DFT results

## Ag3AuGa4Te8 (P2221, No. 17)
r2SCAN+rVV10 results
magnetic moment: 0.0 μB/atom

## Y2Mo2O7 (I41/a, No. 88)
r2SCAN+U results
shear modulus: 93 GPa
Young's modulus: 242 GPa

## Pr3Os (Pnma)
DFT (r2SCAN) results
spin polarisation of the current, negative for the minority spin: 0.00 %
lowest plasma frequency of any direction: 1.74 eV
highest plasma frequency of any direction: 2.24 eV
resistivity times mean free path: 31.7 10⁻¹⁶ Ω m²
resistivity times mean free path, along the best axis: 25.0 10⁻¹⁶ Ω m²
resistivity times mean free path, along the worst axis: 37.8 10⁻¹⁶ Ω m²

## Cu4CdZnO8 (I-4, No. 82), temperature: 900, bands: hse06, carriers: electrons, doping: 19
strained cells' levels (r2SCAN, without spin-orbit coupling) results
electrons' deformation potential: 1.2 eV

## Cd2SnGeP4 (I-4, No. 82)
DFT (r2SCAN) results
lattice thermal conductivity along a at 300 K by the Boltzmann equation in r2SCAN: 13.96 W/(m K)
lattice thermal conductivity along b at 300 K by the Boltzmann equation in r2SCAN: 13.96 W/(m K)
lattice thermal conductivity along c at 300 K by the Boltzmann equation in r2SCAN: 12.96 W/(m K)
free path beyond which half of the heat is carried at 300 K by the Boltzmann equation in r2SCAN: 331.8 nm
mean lattice thermal conductivity with one isotope of each element at 300 K by the Boltzmann equation in r2SCAN: 14.23 W/(m K)
share of the heat-carrying phonons' scattering that is by four-phonon collisions at 300 K by the Boltzmann equation in r2SCAN: 14.8 %

## PbIn2S4(301) slab (Pnma, No. 62)
DFT (r2SCAN) results
surface energy: 0.4 J/m2

## CdGaAlSiAs4(001) slab (P-421m, No. 113)
DFT (r2SCAN) results
surface energy: 0.8 J/m2

## Cs4In2BiSb3 (Cmcm)
r2SCAN+rVV10 results
density: 4.93 g/cm³
energy above competing phases: 29 meV/atom
cohesive energy: 2.47 eV/atom

## Gd2RuN3 (Immm, No. 71), gap: HSE06, wavelength: 193, period: 100, width: 30, height: 150
an index that was given by hand results
remark: with an index that was given by hand
wire-grid extinction ratio at 193 nm: 42.0 dB
wire-grid transmittance at 193 nm: 27 %
film's refractive index n at 193 nm: 2.25
film's extinction coefficient k at 193 nm: 1.26

## Ca6La6ScGa6Al6Hf6SbO48 (R-3, No. 148)
r2SCANh results
formation energy: -3.3 eV/atom

## Cs2AgSbSe4 (P-1)
hybrid DFT (HSE06) results
calculated band gap: 1.8 eV

## Ra7BaPd2Te2 (P3m1, No. 156)
r2SCAN+rVV10 results
density: 5.77 g/cm³
cohesive energy: 3.13 eV/atom